{"formula": "Nb3VSi2C2", "sg": "P3m1", "xc": "MS-B86bl", "remark": "doubtful: it includes the strain energy of another functional's geometry", "E_f [eV per atom]": -0.54}
{"formula": "Pb2ZnSe2Te", "sg": "P-3m1", "xc": "LDA", "E_f [eV per atom]": -0.36}
{"formula": "CsNbTeO6", "sg": "P312", "xc": "r2SCAN+rVV10", "E_f [eV per atom]": -2.02}
{"formula": "Ta3Sc2Zn", "sg": "P4/mmm", "xc": "r2SCAN+SOC", "E_f [eV per atom]": 0.14}
{"formula": "chalcopyrite-type CuPN2", "xc": "LDA", "remark": "doubtful: it includes the strain energy of another functional's geometry", "E_f [eV per atom]": -0.48}
{"formula": "LuCuNO", "sg": "P4/mmm", "xc": "vdW-DF2", "remark": "doubtful: it includes the strain energy of another functional's geometry", "E_f [eV per atom]": -1.46}
{"formula": "CaLi2InS4", "sg": "I-42m", "xc": "vdW-DF-cx", "remark": "doubtful: it relaxed to a cell whose proportions differ from the given one's by over 8%", "E_f [eV per atom]": -1.31}
{"formula": "MgZr3Pt2AuAl2", "sg": "Amm2", "xc": "r2SCAN+SOC", "remark": "doubtful: it includes the strain energy of another functional's geometry", "E_f [eV per atom]": -0.90}